Computed values

With DFT (r2SCAN), we obtain for Sc2SbS [Pnma] (face: (1 0 1)) a surface energy of the lowest termination of (101) of 0.92 J/m².

With DFT (PBEsol), we obtain for Y2SbS [Pnma] (face: (1 0 1)) a surface energy of the lowest termination of (101) of 0.92 J/m².